DFT results

| formula | space group | theory | calculated Eg [eV] |
|---|---|---|---|
| tetragonal HfPtPdCu intermetallic | I-4m2, #119 | DFT-HSE06 | 0.00 |